Calculated properties

1. hexagonal CrVP in P-62m: LDA DOS within ~0.2 eV of E$_F$ 0.969 states/eV per atom
2. La6IrO12 in R-3, +3% biaxial strain in the (0001) plane: SevenNet-l3i5+D3(BJ) (machine-learned potential) E(ε) − E(0) 16.55 meV atom⁻¹, average of the two in-plane principal stresses (tension taken as positive) 5.282 GPa
3. monoclinic GaInCu$_2$Se$_2$Te$_2$ in C2: r²SCAN G$_H$ 25.45 GPa, VRH-averaged elastic modulus E 66.51 GPa, ν$_{VRH}$ 0.306, longitudinal sound speed in the polycrystalline material 3.967 km s⁻¹, polycrystalline shear wave velocity 2.096 km s⁻¹
4. tetragonal ZnHg$_2$Se$_2$Te in I-4m2: Stillinger-Weber (force field) volume 27.8 Å³/atom
5. orthorhombic C$_8$H$_4$Cr$_2$S$_8$P$_2$ in Cmce: HSE06 (remark: doubtful: it includes the strain energy of another functional's geometry) formation enthalpy 0.53 eV atom⁻¹
6. trigonal V$_2$Hf$_3$Se$_9$Te in P3m1: r²SCAN calculated bandgap 0.00 eV
7. RbKBa2Sb2 in #187: r²SCAN calculated lowest direct bandgap 0.979 eV
8. MgPb3Hg2Te6 in C2: r²SCAN volume 41.1 Å³/atom